MgTiIrAl in F-43m, (110) surface, 4.4 Å film by WC -> work function 4.12 eV
tetragonal W₂Al₅ in P4/mbm, neutral Al_W, 42-atom cell, W-rich by mBEEF (remark: doubtful: it includes the strain energy of another functional's geometry) -> formation energy 0.06 eV
Ba7Bi3O2 in I4/mmm, Sn substituting for Bi (9-fold site), 1 in 6 by DFT (PBEsol) -> density of states within about 0.4 eV of the Fermi level 0.348 states/eV per atom
tetragonal Y₅PdCu₄ in P4/mmm by PET-OMAD-S (machine-learned potential) -> lowest optical phonon at the zone centre (negative if imaginary) 43.64 cm⁻¹
orthorhombic La₃B₂N₄ in Immm by DFT (PBEsol) -> volume 13.8 Å³/atom
monoclinic HfPt₂S₃Se₃ in Cm by MACE-MPA-0+D3(BJ) (machine-learned potential) -> shear modulus (Hill average) 20.98 GPa, Young's modulus (Hill average) 54.60 GPa, Poisson's ratio (Hill average) 0.301
tetragonal ordered Mg₁.₅Zn₀.₅In in P4/mmm, neutral Mg_In, 24-atom cell, from the pure elements by BLYP (remark: doubtful: it includes the strain energy of another functional's geometry) -> formation energy -0.17 eV
Mo3Ge2Si4 in I4/mmm, (101) surface, 9.6 Å film by BEEF-vdW -> work function 4.86 eV
Sc3ZnAl2 in P4/mmm, Ga substituting for Zn, 1 in 4 by OFR2 (remark: doubtful: it includes the strain energy of another functional's geometry) -> substitution energy -0.44 eV
orthorhombic MoPAs in Cmc2₁, (010) surface, 11.5 Å film by DFT-LDA (remark: doubtful: it includes the strain energy of another functional's geometry) -> surface energy 1.38 J/m2
rhombohedral BaPbF₆ in R-3m, neutral V_F, 24-atom cell, from the pure elements by hybrid DFT (HSE06) -> formation energy 2.93 eV
tetragonal CdGa₂SiAs₄ in I-42m by vdW-DF-cx -> volume 24.0 Å³/atom
Hf3In4 in P4/mbm, (100) surface, 15.2 Å film by PET-OMAD-S (machine-learned potential) -> surface energy 1.36 J/m2
cubic Ba₂RuFeO₆ in Fm-3m, S_O, 1 in 24 by DFT (r2SCAN) (remark: not the ground state; doubtful: the cells may be in different spin or electronic states, so their differences needn't come from the stated change) -> net spin moment of the cell 31.81 μB
tetragonal Mg₅Hf₃ in P4/mmm, (110) surface, 8.8 Å film by MS0 -> calculated band gap 0.00 eV
orthorhombic PdAu₄Al in Amm2, (010) surface, 8.0 Å film by HISS+SOC -> work function 4.86 eV